Si3Sn (P-3m1) was studied in DFT-PBEsol, where its lattice constant a equals 4.015 Å, its unit-cell parameter c equals 13.34 Å, its density ρ equals 3.621 g cm⁻³, its mean nearest-neighbour (NN) spacing equals 2.415 Å, its smallest first-neighbour distance of silicon equals 2.357 Å and its first-shell Si bond distance (max.) equals 2.599 Å.
NbS8W3 (Cm) was studied in rev-vdW-DF2, where its cell volume per atom equals 18 A^3/atom.
In experiments on BiCuS2 (Pnma), the formation enthalpy is -138.2 kJ/mol (298 K, EMF). Within DFT-PBE, BiCuS2 (R3m) is found to have a heat of formation of -0.1 eV/atom.
Within DFT-PBEsol, a sheet of BrMoTe4 (+2% uniaxial strain in its plane, at right angles to a shortest lattice vector) is found to have a VBM depth below vacuum of 5.0 eV.
Within DFT-PBE, Mo7W (P2/m) (-0.8% biaxial strain in the (100) plane) is found to have a lattice constant a of 2.764 Å, a length of lattice vector b of 8.881 Å, a unit-cell parameter c of 5.205 Å, a density ρ of 11.29 g cm⁻³, a mean nearest-neighbour (NN) spacing of 2.720 Å and a smallest first-neighbour distance of molybdenum of 2.718 Å.
HfO6Sr2Zr (I4/m) (-1.5% biaxial strain in the (001) plane, other dimensions held) was studied in DFT-PBE, where its mean nearest-neighbour (NN) spacing equals 2.177 Å, its smallest first-neighbour distance of oxygen equals 2.066 Å and its first-shell O bond distance (max.) equals 2.101 Å.
Within DFT-PBEsol, Cu3AsSe4 (I-42m) (-0.75% uniaxial strain along [001]) is found to have a cell volume per atom of 21 A^3/atom.
MoPt (Pm-3m) was studied in DFT-PBEsol, where its cell volume per atom equals 15 A^3/atom.